Calculated properties

According to r2SCAN, Sc3Ru3GeSi2 (P-62m, no. 189) has a bulk modulus B of 165 GPa.

According to r2SCAN, Zr2Nb2MoN6 (Amm2, no. 38) (spin-unpolarized) has a volume of 11.6 A^3/atom.

According to r2SCAN+rVV10, the (102) surface of CsCu4S3 (P4/mmm) has an E_surf of 0.41 J m-2.

According to r2SCAN, K3AgWMo3O12 (R-3m, no. 166) has a ΔE_f of -2.10 eV per atom.

At the r2SCAN+U level, Mg4VO5 (R-3m, no. 166) (temperature: 300) (remark: without scattering by spins) shows a largest eigenvalue of κ_lat (r2SCAN+U, phonon BTE, T = 300 K) of 30.52 W/mK, an average κ_L at room temperature without isotope scattering (r2SCAN+U, phonon BTE) of 28.77 W/mK, a BTE-calculated LTC along the a axis at room temperature using r2SCAN+U of 30.52 W/mK, a lattice contribution to the thermal conductivity along b at room temperature (Peierls–Boltzmann equation, r2SCAN with a Hubbard U correction) of 30.52 W/mK and a r²SCAN+U Boltzmann transport lattice thermal conductivity κ_lat along [001] at room temperature of 17.84 W/mK.

According to r2SCAN, Ca3B7C11 (Amm2, no. 38) has a volume of 11.5 A^3/atom.

According to HSE06, CsCu3O2 (P-3m1, no. 164) has a ΔE_f of -0.79 eV per atom.

According to r2SCAN, a (110) slab of Li4Cu2NbVS8 (P-4m2, no. 115) has an E_surf of 0.26 J m-2.